Compound & Case & Theory & Remark & Result \\
\hline
Ga$_{2}$O$_{3}$ with an amorphous structure & Ga atom (bonded to 4 O at 1.85 to 1.87 Å), no defects, quench #2 & LAK on r²SCAN geometries & such values missed their lab check; a learned potential made the glass & nuclear quadrupole coupling constant C_Q of ⁷¹Ga 10.0 MHz \\
InGaZnO$_{4}$ (amorphous, low density, 5.24 g/cm³) & Ga atom (with a share of the trapped electrons; neighbours O at 1.86, 1.89 and 1.97 Å; nearest metal Zn at 2.49 Å; 1.37 Å from the defect) at an O vacancy (charge 0; the missing O was bonded to 1 In, 1 Ga and 1 Zn; nearest metals Ga at 1.4 Å, Zn at 1.8 Å, In at 2.2 Å, Zn at 3.0 Å and In at 3.5 Å) & LAK on r²SCAN geometries & such values missed their lab check; a learned potential made the glass & nuclear quadrupole coupling constant C_Q of ⁷¹Ga -21.1 MHz; asymmetry parameter of the nuclear quadrupole interaction 0.61 \\
amorphous gallium zinc oxide with an atomic Ga:Zn ratio of 1:2 & Ga atom (bonded to 5 O; 3.84 Å from the defect) at interstitial H (charge +1; as a hydroxyl; nearest metals Ga at 2.4 Å, Zn at 2.5 Å, Zn at 2.5 Å, Zn at 2.6 Å and Zn at 2.8 Å) & LAK on r²SCAN geometries & such values missed their lab check; a learned potential made the glass; includes a lasting rearrangement of the glass; the sign means little, as η is near 1 & nuclear quadrupole coupling constant C_Q of ⁷¹Ga 27.2 MHz \\
non-crystalline In–Ga–Zn oxide with [In]:[Ga]:[Zn] = 1:4:1 & Ga atom (bonded to 4 O and 1 H; to 4 O without the defect; 2.19 Å from the defect) at interstitial H (charge -1; as H on metal; nearest metals Ga at 1.6 Å, Ga at 2.2 Å, Ga at 3.2 Å, Ga at 3.3 Å and In at 3.4 Å) & HSE06 on r²SCAN geometries & such values missed their lab check; a learned potential made the glass; usually not the lowest form at this charge; includes a lasting rearrangement of the glass & nuclear quadrupole coupling constant C_Q of ⁷¹Ga -22.2 MHz \\
non-crystalline In–Ga–Zn oxide with [In]:[Ga]:[Zn] = 1:3:2 & Ga atom (bonded to 4 O at 1.82 to 1.88 Å), no defects, quench #3 & LAK on r²SCAN geometries & such values missed their lab check; a learned potential made the glass & nuclear quadrupole coupling constant C_Q of ⁷¹Ga 23.3 MHz \\
amorphous indium gallium oxide with an atomic In:Ga ratio of 3:1 & Ga atom (neighbours O at 1.81, 1.84 and 1.85 Å; H at 1.58 Å; nearest metal In at 3.01 Å; 1.58 Å from the defect) at an O vacancy holding two H (charge +2; as one H on metal and a hydroxyl; the missing O was bonded to 1 In and 2 Ga; nearest metals Ga at 1.7 Å, Ga at 2.2 Å, In at 2.4 Å, In at 3.2 Å and Ga at 3.4 Å) & HSE06 on r²SCAN geometries & such values missed their lab check; a learned potential made the glass; includes a lasting rearrangement of the glass & nuclear quadrupole coupling constant C_Q of ⁷¹Ga -12.0 MHz; asymmetry parameter of the nuclear quadrupole interaction 0.81 \\
amorphous In-Ga-Zn oxide (In:Ga:Zn = 3:1:2) & Ga atom (bonded to 4 O; 3.09 Å from the defect) at an O vacancy (charge +2; the missing O was bonded to 2 In and 1 Ga; nearest metals In at 2.2 Å, In at 2.5 Å, Ga at 3.0 Å, Ga at 3.1 Å and In at 3.3 Å) & LAK on r²SCAN geometries & such values missed their lab check; a learned potential made the glass; includes a lasting rearrangement of the glass & nuclear quadrupole coupling constant C_Q of ⁷¹Ga 10.7 MHz \\
amorphous indium gallium oxide with an atomic In:Ga ratio of 1:2 & Ga atom (bonded to 4 O; 2.94 Å from the defect) at an O vacancy holding one H (charge -1; as H on metal; the missing O was bonded to 4 Ga; nearest metals Ga at 1.7 Å, Ga at 2.0 Å, Ga at 2.2 Å, Ga at 2.2 Å and Ga at 3.3 Å) & LAK on r²SCAN geometries & such values missed their lab check; a learned potential made the glass; it may ionize in a larger cell; metals trap two of the electrons, and in HSE06 such forms are almost never as stable as charge +1 & nuclear quadrupole coupling constant C_Q of ⁷¹Ga 7.4 MHz \\